Calculated properties

Within r²SCAN, cubic NiZnAs in F4̄3m, cubic is found to have an atomic volume of 14.8 Å3/atom.

Within r²SCAN, monoclinic HfNb₄ in C2/m, monoclinic is found to have an atomic volume of 18.8 Å3/atom.